Relaxed structures from a DFT study of the etch step (*N)2(*NH)Si(OH) + H2O(g) + H2O(g) → (*N)(*NH)Si(OH)2 + *NH + H2O(g) (H2O breaking the Si-N back bond (to *N), with a second H2O as the proton's relay) on β-Si3N4(0001) with 6.0 NH2 and 6.0 NH per nm²

They can include metastable forms, forms that only their symmetry keeps from distorting, and reference structures, such as a clean host or a free molecule. Many lattices were held, and may come from another functional. Learned potentials proposed many of the starting structures, and made any amorphous part.

A slab (46 H, 68 N, 2 O and 45 Si atoms), relaxed in r2SCAN+rVV10 with the first 60 atoms held:
161
Lattice="13.1581 0 0 -6.5791 11.3953 0 0 0 25" pbc="T T F"
H 10.907 0.976 6
H 6.859 1.361 6
H 1.971 1.461 6
H 4.328 4.775 6
H 0.28 5.159 6
H 8.55 5.26 6
H -2.251 8.573 6
H 6.859 8.958 6
H 1.971 9.058 6
H 4.546 1.866 6.36
H -0.657 2.727 6.36
H 9.269 3.005 6.359
H -2.033 5.664 6.36
H 5.922 6.525 6.36
H 2.689 6.803 6.359
H 4.546 9.463 6.36
H -0.657 10.323 6.36
H -3.89 10.602 6.359
N 8.772 0 7.197
Si 10.487 0.212 7.197
Si 7.731 1.379 7.197
Si 1.52 2.207 7.197
N -0.203 2.392 7.197
N 4.609 2.426 7.197
N 8.752 2.779 7.197
N 2.193 3.798 7.197
Si 3.908 4.011 7.197
Si 1.152 5.177 7.197
Si 8.099 6.006 7.197
N -1.97 6.225 7.197
N 6.376 6.191 7.197
N 2.173 6.577 7.197
N -4.386 7.597 7.197
Si -2.672 7.809 7.197
Si 7.731 8.975 7.197
Si 1.52 9.804 7.197
N -0.203 9.989 7.197
N 4.609 10.023 7.197
N -4.406 10.375 7.197
N 4.386 0 8.649
N 10.985 1.02 8.649
N 1.97 1.372 8.649
N 6.783 1.406 8.649
Si 5.059 1.591 8.649
Si -1.152 2.42 8.649
Si 9.251 3.586 8.649
N -2.193 3.799 8.649
N 4.406 4.818 8.649
N 0.203 5.205 8.649
N 8.549 5.171 8.649
Si -1.52 5.389 8.649
Si 5.427 6.218 8.649
Si 2.672 7.384 8.649
N 4.386 7.597 8.649
N -2.173 8.617 8.649
N 1.97 8.969 8.649
N 6.782 9.003 8.649
Si 5.059 9.188 8.649
Si -1.152 10.017 8.649
Si -3.908 11.183 8.649
N 8.77 0.015 10.141
Si 10.494 0.215 10.112
Si 7.728 1.403 10.108
Si 1.505 2.212 10.093
N -0.219 2.417 10.11
N 4.599 2.411 10.091
N 8.759 2.797 10.099
Si 3.905 4.001 10.111
Si 1.155 5.196 10.115
Si 8.076 5.989 10.105
N -1.963 6.212 10.092
N 6.35 6.167 10.102
N 2.181 6.596 10.093
N 8.766 7.573 10.134
Si -2.673 7.796 10.096
Si 7.745 8.965 10.092
Si 1.512 9.816 10.096
N -0.212 9.987 10.089
N 4.619 10.022 10.092
N -4.34 10.312 10.063
N 2.186 3.802 10.151
N 1.905 1.256 11.444
Si 2.692 7.426 11.533
N 1.964 8.989 11.548
Si 5.088 9.193 11.546
Si -1.151 9.999 11.548
Si -3.877 11.145 11.51
N 10.997 1.015 11.577
N 6.774 1.455 11.564
Si 5.044 1.598 11.564
Si -1.139 2.424 11.58
Si 9.25 3.604 11.56
N -2.19 3.802 11.648
N 4.369 4.795 11.585
N 8.527 5.172 11.563
N 0.211 5.257 11.582
Si -1.514 5.391 11.555
Si 5.401 6.19 11.564
N 4.406 7.608 11.623
N -2.173 8.603 11.551
N 6.808 9.043 11.552
N -2.179 11.386 11.629
H 1.101 1.203 12.065
N 4.432 2.426 12.929
N 8.756 2.728 12.945
N -2.061 6.248 12.924
N 6.418 6.226 12.934
N 2.239 6.567 12.92
N -0.153 10.012 12.932
N 4.57 10.05 12.932
Si 10.469 0.214 13.028
Si 7.709 1.374 13.021
N -0.219 2.367 13.042
Si 8.11 6.023 13.017
Si -2.693 7.829 13.011
Si 7.717 8.982 13.025
Si 1.542 9.812 13.014
N -4.399 10.361 12.957
Si 3.809 4.014 13.053
Si 1.125 5.293 13.057
N 8.76 0.014 13.171
N -4.396 7.619 13.177
N 2.098 3.9 13.371
H 3.895 1.788 13.519
H 9.493 2.729 13.646
H -2.474 5.616 13.612
H 3.012 6.483 13.581
H 6.066 6.882 13.631
H 4.163 9.413 13.619
H -3.604 10.228 13.591
H -0.485 10.708 13.603
H -0.983 2.342 13.726
H 1.938 0.471 13.93
Si 1.173 2.616 14.046
O 2.089 1.319 14.406
N 6.677 1.301 14.396
N 4.355 4.913 14.427
N 8.668 5.195 14.428
H -0.591 6.201 14.365
N -2.243 8.736 14.406
N 6.721 8.917 14.43
N 2.116 8.995 14.421
N 10.892 1.035 14.502
H 5.92 1.972 14.46
H 5.349 5.066 14.529
N 0.142 5.509 14.479
H 1.842 8.031 14.549
H -1.27 8.973 14.535
H 8.323 4.255 14.572
H 6.055 9.666 14.56
H 11.813 0.93 14.911
H 10.195 0.935 15.228
H 7.111 1.126 15.292
H 3.93 4.625 15.299
H 8.605 5.739 15.28
H 0.73 5.755 15.272
H -2.691 8.469 15.272
H 7.235 8.743 15.285
H 2.052 9.524 15.28
H 0.043 3.825 15.422
O 0.527 2.983 15.514

A slab (46 H, 68 N, 2 O and 45 Si atoms), relaxed in r2SCAN+rVV10 with the first 60 atoms held:
161
Lattice="13.1581 0 0 -6.5791 11.3953 0 0 0 25" pbc="T T F"
H 10.907 0.976 6
H 6.859 1.361 6
H 1.971 1.461 6
H 4.328 4.775 6
H 0.28 5.159 6
H 8.55 5.26 6
H -2.251 8.573 6
H 6.859 8.958 6
H 1.971 9.058 6
H 4.546 1.866 6.36
H -0.657 2.727 6.36
H 9.268 3.005 6.359
H -2.033 5.664 6.36
H 5.922 6.525 6.36
H 2.69 6.803 6.359
H 4.546 9.463 6.36
H -0.657 10.323 6.36
H -3.89 10.602 6.359
N 8.772 0 7.197
Si 10.487 0.212 7.197
Si 7.731 1.378 7.197
Si 1.52 2.207 7.197
N -0.203 2.392 7.197
N 4.609 2.426 7.197
N 8.752 2.779 7.197
N 2.193 3.798 7.197
Si 3.908 4.011 7.197
Si 1.152 5.177 7.197
Si 8.099 6.006 7.197
N -1.97 6.225 7.197
N 6.376 6.19 7.197
N 2.173 6.577 7.197
N -4.386 7.597 7.197
Si -2.672 7.809 7.197
Si 7.731 8.975 7.197
Si 1.52 9.804 7.197
N -0.203 9.989 7.197
N 4.609 10.023 7.197
N -4.406 10.375 7.197
N 4.386 0 8.649
N 10.985 1.02 8.649
N 1.97 1.372 8.649
N 6.782 1.406 8.649
Si 5.059 1.591 8.649
Si -1.152 2.42 8.649
Si 9.251 3.586 8.649
N -2.193 3.798 8.649
N 4.406 4.818 8.649
N 0.203 5.205 8.649
N 8.549 5.171 8.649
Si -1.52 5.39 8.649
Si 5.427 6.218 8.649
Si 2.672 7.384 8.649
N 4.386 7.597 8.649
N -2.173 8.617 8.649
N 1.97 8.969 8.649
N 6.782 9.003 8.649
Si 5.059 9.188 8.649
Si -1.152 10.017 8.649
Si -3.908 11.183 8.649
N 8.775 0.011 10.139
Si 10.5 0.211 10.114
Si 7.734 1.398 10.105
Si 1.506 2.213 10.084
N -0.215 2.399 10.107
N 4.627 2.419 10.093
N 8.76 2.795 10.096
Si 3.913 3.999 10.112
Si 1.157 5.195 10.114
Si 8.079 5.994 10.106
N -1.962 6.21 10.092
N 6.352 6.167 10.102
N 2.183 6.593 10.092
N 8.769 7.583 10.131
Si -2.668 7.793 10.098
Si 7.739 8.971 10.098
Si 1.514 9.813 10.098
N -0.212 9.984 10.091
N 4.622 10.018 10.094
N -4.383 10.354 10.079
N 2.19 3.801 10.158
N 2.013 1.321 11.433
Si 2.695 7.419 11.534
N 1.968 8.983 11.548
Si -3.88 11.159 11.522
N 11.008 1.006 11.578
N 6.787 1.44 11.563
Si 5.065 1.584 11.556
Si -1.124 2.408 11.588
Si 9.256 3.6 11.556
N -2.185 3.791 11.635
N 4.373 4.792 11.59
N 8.532 5.171 11.561
N 0.214 5.254 11.578
Si -1.513 5.381 11.552
Si 5.405 6.189 11.567
N 4.408 7.604 11.627
N -2.169 8.596 11.554
N 6.807 9.031 11.557
Si 5.089 9.191 11.552
Si -1.144 9.99 11.556
N -2.169 11.376 11.65
H 2.434 1.95 12.108
N 4.437 2.425 12.914
N 8.759 2.725 12.939
N -2.057 6.237 12.925
N 6.421 6.218 12.938
N 2.243 6.547 12.915
N -0.143 9.998 12.939
N 4.572 10.047 12.936
Si 10.481 0.219 13.035
Si 7.722 1.367 13.019
Si 8.114 6.015 13.018
Si -2.689 7.819 13.013
Si 7.721 8.975 13.026
Si 1.553 9.806 13.016
N -4.391 10.347 12.956
N -0.265 2.452 13.079
Si 3.821 4.019 13.063
Si 1.13 5.271 13.051
N 8.77 0.006 13.175
N -4.392 7.61 13.178
N 2.106 3.87 13.363
H 4.025 1.783 13.591
H 9.502 2.699 13.636
H -2.484 5.607 13.606
H 3.007 6.486 13.587
H 6.076 6.887 13.628
H 4.173 9.411 13.627
H -3.6 10.221 13.596
H -0.482 10.688 13.611
H -1.024 2.683 13.723
H 1.866 0.444 13.873
Si 1.146 2.598 14.054
O 2.057 1.287 14.351
N 6.692 1.303 14.401
N 4.365 4.896 14.445
N 8.677 5.186 14.426
H -0.593 6.164 14.354
N -2.235 8.719 14.412
N 6.722 8.906 14.431
N 2.125 8.981 14.422
N 10.87 1.058 14.502
H 5.991 2.025 14.508
H 5.355 5.074 14.544
N 0.157 5.493 14.483
H -1.26 8.949 14.544
H 8.351 4.238 14.565
H 1.833 8.023 14.552
H 6.069 9.665 14.57
H 11.821 1.106 14.843
H 10.246 0.823 15.263
H 7.137 1.083 15.281
H 3.938 4.614 15.317
H 8.618 5.723 15.281
H 0.749 5.788 15.255
H -2.681 8.443 15.276
H 7.235 8.715 15.283
H 2.063 9.511 15.281
O 0.566 2.976 15.546
H 0.112 3.837 15.477

A slab (46 H, 68 N, 2 O and 45 Si atoms), relaxed in r2SCAN+rVV10 with the first 60 atoms held:
161
Lattice="13.1581 0 0 -6.5791 11.3953 0 0 0 25" pbc="T T F"
H 10.907 0.976 6
H 6.859 1.361 6
H 1.971 1.461 6
H 4.328 4.775 6
H 0.28 5.159 6
H 8.55 5.26 6
H -2.251 8.573 6
H 6.859 8.958 6
H 1.971 9.058 6
H 4.546 1.866 6.36
H -0.657 2.727 6.36
H 9.269 3.005 6.359
H -2.033 5.664 6.36
H 5.922 6.525 6.36
H 2.689 6.803 6.359
H 4.546 9.463 6.36
H -0.657 10.323 6.36
H -3.89 10.602 6.359
N 8.772 0 7.197
Si 10.487 0.212 7.197
Si 7.731 1.379 7.197
Si 1.52 2.207 7.197
N -0.203 2.392 7.197
N 4.609 2.426 7.197
N 8.752 2.779 7.197
N 2.193 3.798 7.197
Si 3.908 4.011 7.197
Si 1.152 5.177 7.197
Si 8.099 6.006 7.197
N -1.97 6.225 7.197
N 6.376 6.191 7.197
N 2.173 6.577 7.197
N -4.386 7.597 7.197
Si -2.672 7.809 7.197
Si 7.731 8.975 7.197
Si 1.52 9.804 7.197
N -0.203 9.989 7.197
N 4.609 10.023 7.197
N -4.406 10.375 7.197
N 4.386 0 8.649
N 10.985 1.02 8.649
N 1.97 1.372 8.649
N 6.783 1.406 8.649
Si 5.059 1.591 8.649
Si -1.152 2.42 8.649
Si 9.251 3.586 8.649
N -2.193 3.799 8.649
N 4.406 4.818 8.649
N 0.203 5.205 8.649
N 8.549 5.171 8.649
Si -1.52 5.389 8.649
Si 5.427 6.218 8.649
Si 2.672 7.384 8.649
N 4.386 7.597 8.649
N -2.173 8.617 8.649
N 1.97 8.969 8.649
N 6.782 9.003 8.649
Si 5.059 9.188 8.649
Si -1.152 10.017 8.649
Si -3.908 11.183 8.649
N 8.779 0.018 10.127
Si 10.504 0.212 10.113
Si 7.736 1.399 10.1
Si 1.483 2.178 10.149
N -0.231 2.406 10.094
N 4.603 2.411 10.089
N 8.759 2.797 10.093
Si 3.906 3.999 10.114
Si 1.159 5.179 10.119
Si 8.089 6.003 10.098
N -1.957 6.214 10.092
N 6.368 6.202 10.084
N 2.188 6.583 10.091
N 8.775 7.588 10.14
Si -2.661 7.796 10.099
Si 7.739 8.971 10.091
Si 1.513 9.825 10.088
N -0.211 9.996 10.085
N 4.625 10.019 10.094
N -4.354 10.328 10.061
N 2.187 3.772 10.188
N 6.783 1.442 11.548
Si 5.063 1.595 11.548
N 8.533 5.178 11.549
Si 5.419 6.229 11.533
Si 2.664 7.432 11.533
N 1.952 9 11.535
Si -1.148 10.003 11.543
Si -3.87 11.115 11.516
N 11.014 1.009 11.576
N 1.816 1.196 11.571
Si -1.173 2.452 11.555
Si 9.241 3.609 11.551
N -2.204 3.822 11.639
N 4.424 4.82 11.556
N 0.229 5.259 11.578
Si -1.491 5.397 11.554
N 4.387 7.611 11.629
N -2.148 8.593 11.552
N 6.801 9.037 11.555
Si 5.073 9.198 11.56
N -2.178 11.393 11.622
N 4.502 2.451 12.909
N -0.092 2.57 12.865
N 8.745 2.738 12.934
N -2.015 6.243 12.939
N 6.451 6.254 12.886
N 2.147 6.638 12.938
N -0.164 10.018 12.934
N 4.494 10.017 12.946
N -4.319 10.248 12.914
Si 10.473 0.232 13.04
Si 7.713 1.376 13.006
Si 8.126 5.999 13.012
Si -2.655 7.819 13.018
Si 7.756 8.914 12.994
Si 1.529 9.824 13
N 8.756 0.016 13.15
Si 1.039 1.331 13.109
Si 3.99 4.077 13.057
Si 1.143 5.257 13.066
N -4.354 7.573 13.19
N 2.323 4.088 13.417
H 3.978 1.841 13.534
H 3.947 9.388 13.54
H 9.521 2.664 13.597
H -2.455 5.604 13.602
H 2.906 6.597 13.614
H -3.559 10.187 13.592
H -0.495 10.712 13.607
H -0.444 3.105 13.654
H 5.973 6.623 13.698
O 0.065 0.23 13.819
H 2.066 3.331 14.033
H -6.207 10.788 14.217
O 2.171 1.554 14.332
N 6.69 1.301 14.397
N 8.633 5.162 14.429
N -2.212 8.717 14.429
N 2.089 9.018 14.429
N 6.81 9.015 14.444
H 5.818 9.212 14.371
N 10.776 1.176 14.46
H 5.963 2.001 14.479
N 4.663 4.868 14.456
N 0.116 5.188 14.456
H -0.617 5.879 14.532
H 8.381 4.192 14.553
H 5.656 4.784 14.633
H 1.742 8.084 14.597
H -1.231 8.929 14.551
H 11.732 1.181 14.788
H 1.966 0.964 15.063
H 10.135 0.969 15.214
H 7.021 8.347 15.171
H 7.155 1.13 15.279
H 4.134 4.652 15.292
H 0.621 5.084 15.326
H 8.652 5.684 15.293
H -2.631 8.378 15.285
H 2.039 9.591 15.262
